r²SCAN+rVV10 predicts that Br4KOTa [C2] has a n(Br 4p) per atom summed over filled states of 5.4 and a centroid of the occupied Br 4p PDOS (E_VBM = 0) of -1.36 eV.